Calculated properties

| Compound | Space group | System | Functional | Remark | Result |
|---|---|---|---|---|---|
| Y₃AlN | Pm3̄m | - | LDA | - | volume 21 Å³ per atom |
| La₂FeAlO₆ | R3̄ | neutral aluminum-on-iron antisite defect, relative to the pure elements, supercell of 40 atoms | r2SCAN | not the ground state | formation energy -4.3 eV |